DFT results

Task: estimate the r2SCAN+D4 result for CdI2S3Sb2 [C2/m] (remark: or more).
Answer: effective hole mass mh* along the direction of largest mass 50 m₀

Q: What does r2SCAN give for BaO3Sb [Fm-3m]?
A: The effective hole mass mh* along the direction of largest mass is 0.62 m₀, the splitting between the top two valence bands at the VBM is 2.73 eV, the smallest splitting between the lowest and next conduction bands near the conduction band minimum is 3.05 eV, the minimum splitting between the top two valence bands near the VBM is 2.23 eV, the energy of the lowest opposite-spin conduction state above the conduction band minimum is 0.00 eV and the depth of the highest opposite-spin valence state below the valence band maximum is 0.00 eV.

Task: estimate the r2SCAN+rVV10 result for BaAl2Te4 [P4/nbm].
Answer: effective hole mass mh* along the direction of largest mass 0.86 m₀, splitting between the top two valence bands at the VBM 0.07 eV, smallest splitting between the lowest and next conduction bands near the conduction band minimum 1.09 eV and minimum splitting between the top two valence bands near the VBM 0.00 eV

Task: estimate the r2SCAN+rVV10 result for AsCd [Pbca].
Answer: effective hole mass mh* along the direction of largest mass 0.67 m₀, splitting between the top two valence bands at the VBM 0.22 eV, smallest splitting between the lowest and next conduction bands near the conduction band minimum 0.46 eV, minimum splitting between the top two valence bands near the VBM 0.00 eV, mean effective mass m* of the heavier charge carrier 0.35 m₀ and electron–hole directional contrast 4.0

Task: estimate the r2SCAN+rVV10 result for NiSe4SiTl2 [I4/mcm].
Answer: effective hole mass mh* along the direction of largest mass 1.997 m₀, splitting between the top two valence bands at the VBM 0.32 eV, mean effective mass m* of the heavier charge carrier 0.62 m₀ and electron–hole directional contrast 16.7

Q: What does r2SCAN+rVV10 give for CuHfKSe4Zn [Ama2]?
A: The effective hole mass mh* along the direction of largest mass is 3.53 m₀, the splitting between the top two valence bands at the VBM is 0.73 eV, the smallest splitting between the lowest and next conduction bands near the conduction band minimum is 0.11 eV and the minimum splitting between the top two valence bands near the VBM is 0.61 eV.

Q: What does a calculation of effective masses (r2SCAN on HSE06's structure, without spin-orbit coupling) give for Ruddlesden–Popper K2O7SrTa2?
A: The effective hole mass mh* along the direction of largest mass is 43.67 m₀, the splitting between the top two valence bands at the VBM is 0.04 eV, the smallest splitting between the lowest and next conduction bands near the conduction band minimum is 0.10 eV and the minimum splitting between the top two valence bands near the VBM is 0.00 eV.

Q: What does r2SCAN+rVV10 give for NiS4SiTl2 [I4/mcm]?
A: The effective hole mass mh* along the direction of largest mass is 1.63 m₀, the splitting between the top two valence bands at the VBM is 0.29 eV, the mean effective mass m* of the heavier charge carrier is 0.73 m₀ and the electron–hole directional contrast is 26.5.

Task: estimate the r2SCAN+rVV10 result for ClIrS [Pmmn].
Answer: effective hole mass mh* along the direction of largest mass 1.72 m₀, splitting between the top two valence bands at the VBM 0.98 eV, smallest splitting between the lowest and next conduction bands near the conduction band minimum 0.05 eV, minimum splitting between the top two valence bands near the VBM 0.76 eV and mean in-plane effective mass of electrons me* 0.13 m₀

Q: What does r2SCAN give for Li3SnSb3Te7 [R3]?
A: The effective hole mass mh* along the direction of largest mass is 0.34 m₀, the hole density-of-states effective mass is 0.46 m₀, the splitting between the top two valence bands at the VBM is 0.91 eV, the minimum splitting between the top two valence bands near the VBM is 0.61 eV and the n-type Fermi surface complexity factor Nv*K* is 24.2.

Q: What does r2SCAN+rVV10 give for Cd3LaSe5Tl [R3m]?
A: The effective hole mass mh* along the direction of largest mass is 1.17 m₀, the splitting between the top two valence bands at the VBM is 0.50 eV, the smallest splitting between the lowest and next conduction bands near the conduction band minimum is 0.66 eV, the minimum splitting between the top two valence bands near the VBM is 0.32 eV, the energy of the lowest opposite-spin conduction state above the conduction band minimum is 0.00 eV and the depth of the highest opposite-spin valence state below the valence band maximum is 0.00 eV.

Task: estimate the r2SCAN result for GeMnP2 chalcopyrite.
Answer: effective hole mass mh* along the direction of largest mass 2.08 m₀, splitting between the top two valence bands at the VBM 0.00 eV, smallest splitting between the lowest and next conduction bands near the conduction band minimum 0.10 eV and minimum splitting between the top two valence bands near the VBM 0.00 eV

Q: What does r2SCAN give for SrZn2O3 [Immm]?
A: The effective hole mass mh* along the direction of largest mass is 7.15 m₀, the splitting between the top two valence bands at the VBM is 0.87 eV, the smallest splitting between the lowest and next conduction bands near the conduction band minimum is 2.90 eV and the minimum splitting between the top two valence bands near the VBM is 0.64 eV.

Task: estimate the r2SCAN result for Pb2S3Sr [P-3m1].
Answer: effective hole mass mh* along the direction of largest mass 0.49 m₀, splitting between the top two valence bands at the VBM 1.26 eV, smallest splitting between the lowest and next conduction bands near the conduction band minimum 1.32 eV, minimum splitting between the top two valence bands near the VBM 1.03 eV, energy of the lowest opposite-spin conduction state above the conduction band minimum 0.00 eV and depth of the highest opposite-spin valence state below the valence band maximum 0.00 eV

Task: estimate the r2SCAN+rVV10 result for SbSeBr [F-43m].
Answer: effective hole mass mh* along the direction of largest mass 3.256 m₀, splitting between the top two valence bands at the VBM 0.24 eV and limited conduction-band density-of-states mass 0.99 m₀

Q: What does r2SCAN give for BiI2LiO [P4/nmm] (remark: or more)?
A: The effective hole mass mh* along the direction of largest mass is 50 m₀.

Task: estimate the r2SCAN result for BiLiTe2 [P-3m1].
Answer: effective hole mass mh* along the direction of largest mass 0.58 m₀, splitting between the top two valence bands at the VBM 0.46 eV, smallest splitting between the lowest and next conduction bands near the conduction band minimum 0.41 eV, minimum splitting between the top two valence bands near the VBM 0.33 eV and Nv*K* (electrons, r2SCAN) 1.4

Task: estimate the r2SCAN+rVV10 result for IInO [Pmmn].
Answer: effective hole mass mh* along the direction of largest mass 45.25 m₀, splitting between the top two valence bands at the VBM 0.15 eV, smallest splitting between the lowest and next conduction bands near the conduction band minimum 2.07 eV, minimum splitting between the top two valence bands near the VBM 0.00 eV and mean in-plane effective mass of electrons me* 0.24 m₀

Task: estimate the r2SCAN result for CaAgVO4 [Cmcm].
Answer: effective hole mass mh* along the direction of largest mass 4.33 m₀, splitting between the top two valence bands at the VBM 0.31 eV, smallest splitting between the lowest and next conduction bands near the conduction band minimum 0.10 eV, minimum splitting between the top two valence bands near the VBM 0.00 eV, energy of the lowest opposite-spin conduction state above the conduction band minimum 0.00 eV and depth of the highest opposite-spin valence state below the valence band maximum 0.00 eV

Q: What does r2SCAN+rVV10 give for I6InLiRb2 [Fm-3m]?
A: The effective hole mass mh* along the direction of largest mass is 1.12 m₀, the splitting between the top two valence bands at the VBM is 0.00 eV, the smallest splitting between the lowest and next conduction bands near the conduction band minimum is 3.29 eV, the minimum splitting between the top two valence bands near the VBM is 0.00 eV, the energy of the lowest opposite-spin conduction state above the conduction band minimum is 0.00 eV and the depth of the highest opposite-spin valence state below the valence band maximum is 0.00 eV.

Task: estimate the r2SCAN+rVV10 result for CrS4SnTl [Pm].
Answer: effective hole mass mh* along the direction of largest mass 3.57 m₀, splitting between the top two valence bands at the VBM 0.21 eV, smallest splitting between the lowest and next conduction bands near the conduction band minimum 0.91 eV and minimum splitting between the top two valence bands near the VBM 0.02 eV

Task: estimate the r2SCAN+rVV10 result for S3SnSr [Pnma].
Answer: effective hole mass mh* along the direction of largest mass 31.28 m₀, splitting between the top two valence bands at the VBM 0.03 eV, smallest splitting between the lowest and next conduction bands near the conduction band minimum 0.00 eV, minimum splitting between the top two valence bands near the VBM 0.00 eV, energy of the lowest opposite-spin conduction state above the conduction band minimum 0.00 eV and depth of the highest opposite-spin valence state below the valence band maximum 0.00 eV

Task: estimate the r2SCAN result for BBe2N5W2 [R3m].
Answer: effective hole mass mh* along the direction of largest mass 0.77 m₀, splitting between the top two valence bands at the VBM 1.23 eV, smallest splitting between the lowest and next conduction bands near the conduction band minimum 0.08 eV and minimum splitting between the top two valence bands near the VBM 0.77 eV

Q: What does r2SCAN give for BO3Tl3 [P63/m]?
A: The effective hole mass mh* along the direction of largest mass is 1.39 m₀, the splitting between the top two valence bands at the VBM is 1.21 eV, the smallest splitting between the lowest and next conduction bands near the conduction band minimum is 0.18 eV and the minimum splitting between the top two valence bands near the VBM is 0.93 eV.